DFT results

Crystal & Space group & System & Theory & Remark & Formation energy [eV] \\
\hline
monoclinic AlB$_6$N$_7$ & C2 & neutral N vacancy (site 3 of 4), 56-atom supercell, elemental reference states & GGA-PBEsol & - & 7.37 \\
hexagonal BaMg$_6$Zn$_4$ & P$\bar{6}$m2 & neutral interstitial Mg, 33-atom supercell, elemental reference states & OFR2 & doubtful: it includes the strain energy of another functional's geometry & 1.39 \\
SrYBS4 & P21/m & neutral S-on-B antisite, 28-atom cell, from the pure elements & r2SCAN+D3(BJ)-ATM & - & 3.90 \\
tetragonal V$_2$Al & I4/mmm & neutral vanadium vacancy, aluminum-rich, 27 atoms/cell & SCAN+rVV10 & doubtful: it includes the strain energy of another functional's geometry & 2.11 \\
tetragonal Fr$_2$MnCl$_4$ & I4/mmm & neutral Cl vacancy (next to 1 Mn), 28-atom supercell, elemental reference states & GGA-PBEsol & doubtful & 3.94 \\
hexagonal ordered MoSSe$_{0.5}$Te$_{0.5}$ & P$\bar{6}$m2 & neutral Se vacancy, 36-atom supercell, elemental reference states & r2SCAN+D3(BJ) & - & 3.19 \\
tetragonal Ti$_3$Cu & P4/mmm & neutral Cu-on-Ti antisite defect (next to 4 Cu and 8 Ti), copper-rich, 32 atoms/cell & optB88-vdW & doubtful: it includes the strain energy of another functional's geometry & 0.32 \\
orthorhombic ScFe$_5$Ga$_7$ & Imm2 & neutral Fe-on-Ga antisite defect (next to 4 Fe, 9 Ga and 1 Sc), 26-atom supercell, elemental reference states & r²SCAN & - & 0.58 \\
tetragonal FeAl$_3$Si$_2$ & I4cm & neutral Fe vacancy, 24-atom supercell, elemental reference states & vdW-DF-cx & doubtful: it includes the strain energy of another functional's geometry & 2.85 \\
KScSeTe & R3m & neutral Te-on-Se antisite, 28-atom cell, from the pure elements & MS1 & doubtful: it includes the strain energy of another functional's geometry & 0.89 \\
tetragonal ordered BaMg$_{0.75}$Zn$_{0.25}$ & P4/mmm & neutral Zn vacancy, 32-atom supercell, elemental reference states & GGA-PBEsol & - & 0.57 \\
orthorhombic Y$_3$CuO & Cmcm & neutral Cu vacancy, 30-atom supercell, elemental reference states & HSE & doubtful: it includes the strain energy of another functional's geometry & 1.19 \\